SrLaNiO4 [I4mm], Co substituting for Ni, 1 in 5 by HSE06 (remark: doubtful: the average over energy may be far from the value at the Fermi level itself, and can even change the other way) → D(E) averaged from about 0.4 eV below to about 0.4 eV above EF 0.035 states/eV per atom, spin polarization near the Fermi level 99.86 %